Computed values

With optB88-vdW//rev-vdW-DF2, we obtain for the reaction Ni(CO)4* → Ni(CO)3* + CO* on Ni/Si-terminated NiSi(111) precovered with 3.5 CH3 per nm² (1.16 nm² cell) (remark: the same calculation in rev-vdW-DF2 missed its lab check on clean surfaces' barriers; the layer rearranges into a higher form than its reference, and a lower one may exist) an activation barrier from the adsorbed reactant of 0.55 eV and an energy of the transition state relative to the gas-phase reactant of 0.01 eV.